Computed values

sodium lithium selenide NaLiSe2 (P3m1, No. 156) by LDA => total-energy difference E − E(ordered P63/mmc) 0.163 meV per atom